Simulation summary

crystal & symmetry & functional & bulk elastic modulus [GPa] \\
\hline
Ga$_{2}$AlAsTe$_{3}$ & No. 1 & r²SCAN & 38 \\